Calculations on the recoil ejection of H from the surface of H-terminated Ge(100)-(2×1) (one H per dimer atom) (single trajectory, 3.262 eV given to the H on top of the slab (1 H-Ge bond to the surface), directed 25° off the outward normal along a random unobstructed azimuth, 1.28 nm² lateral cell, 0 K) with r2SCAN molecular dynamics yield a height of the H atom above its initial position at 2.73 fs of 0.56 Å, a height of the H atom above its initial position at 6.02 fs of 1.02 Å and a height of the H atom above its initial position at 12.08 fs of 1.55 Å.